a single Cu adatom on one layer of pseudomorphic Rh on Cu(111) / transition-state theory on r2SCAN+rVV10 with PBEsol's prefactor (remark: not checked against measurements; the slab's magnetism may be an artefact; the added element's arrangement is assumed; only a scale, as the barrier is under 3 kT) / hop frequency per pathway in the easiest direction at 25 °C: 1.8e+11 s⁻¹ / hop frequency per pathway in the easiest direction at 100 °C: 2.9e+11 s⁻¹ / hop frequency per pathway in the easiest direction at 250 °C: 5.1e+11 s⁻¹ / hop frequency per pathway in the easiest direction at 400 °C: 6.9e+11 s⁻¹
single Cu adatom on the Ru(0001) surface whose outermost layer is one-quarter In / transition-state theory on r2SCAN+rVV10 with PBEsol's prefactor (remark: not checked against measurements; the slab's magnetism may be an artefact; the added element's arrangement is assumed) / hop frequency per pathway in the easiest direction at 25 °C: 140 s⁻¹ / hop frequency per pathway in the easiest direction at 100 °C: 16000 s⁻¹ / hop frequency per pathway in the easiest direction at 250 °C: 3.4e+06 s⁻¹ / hop frequency per pathway in the easiest direction at 400 °C: 6.8e+07 s⁻¹